Computed values

Formula, Space group, Theory, Remark, Highest optical phonon frequency at Γ [cm^-1]
Ti3Co2Ir3, P-62m, HSE06, without LO-TO splitting, 292
K2HOCl, "P21/m, no. 11", r2SCAN, without LO-TO splitting, 3776